Computed values

[DFT-PBEsol] NbWMn4 in F-43m, Zr substituting for W, 1 in 4 (remark: doubtful): net spin magnetization integrated over the cell = 3.594 μ_B
[DFT-r2SCAN] YIn6GaN8 in P-42m, no. 111, Hg dopant on an In site (site 3 of 3), 1 in 12: theoretical energy separation between the highest filled and lowest empty states = 0.000 eV
[MS0] CsScMnBr6 in P312: largest on-site spin moment = 4.553 μ_B
[DFT-PBEsol] Hf3ZrW4Ag4 in I4mm: cell volume per atom = 17.6 Å3/atom
[optB88-vdW] ScPd5S in P4/mmm, no. 123: electronic density of states near the Fermi level (within about 0.4 eV) = 0.431 states/eV per atom
[r²SCAN+D3(BJ)-ATM] CaLa2ZrO6 in P2_1/c, no. 14, (010) face, 9.0 Å film: surface formation energy = 1.25 J m-2
[DFT-PBEsol] Al2GeO5 in Cmcm, no. 63 (remark: without LO-TO splitting): ω_max(Γ) = 892 1/cm
[DFT-r2SCAN] r-TiAl2, Hg dopant on an Al site (next to 6 Al and 6 Ti), 1 in 16: lattice constant a = 3.975 Å, c-axis lattice parameter = 24.18 Å, ⟨d⟩ from the doped site to its 12 NNs = 2.851 Å, relative change in mean atomic volume = 1.339 %
[DFT-r2SCAN] Sc3BC3, (110)-oriented slab, about 12 Å thick (on the ordered crystal's own axes), with Zr for the outermost Sc: work function = 3.45 eV
[EAM (force field)] PtAg2 in P-3m1, (10-11) surface, 6.9 Å film: surface formation energy = 1.50 J m-2
[DFT-PBEsol] BaDy2NiO5 in Immm, no. 71, (100) face, 5.6 Å film (remark: doubtful: the cells may be in different spin or electronic states, so their differences needn't come from the stated change): work function = 2.82 eV
[DFT-r2SCAN] MnFe3Sn2F12 in C2 (remark: doubtful: the cell and its end members may not have kept one structure): energy relative to the composition-weighted average of Mn2SnF6 and Fe2SnF6 in their P-31m forms = -8.520 meV per atom
[r²SCAN+SOC] ordered W0.1Mo0.9 in P4/mmm, no. 123, (110) face, 4.4 Å film: work function = 4.47 eV
[DD-RSH-CAM] NaTl2BiI6 in R3, Br substituting for I (site 1 of 2), 1 in 18: theoretical maximum gap around the Fermi energy = 3.725 eV, theoretical energy separation between the highest filled and lowest empty states = 3.725 eV
[BEEF-vdW] Ir4Al, (100)-oriented slab, about 9 Å thick ({310} on the underlying cubic axes): electronic density of states near the Fermi level (within about 0.2 eV) = 0.961 states/eV per atom
[DFT-PBEsol] BaCaIrGa in R3m, no. 160, (11-20) face, 4.3 Å film: surface formation energy = 0.62 J m-2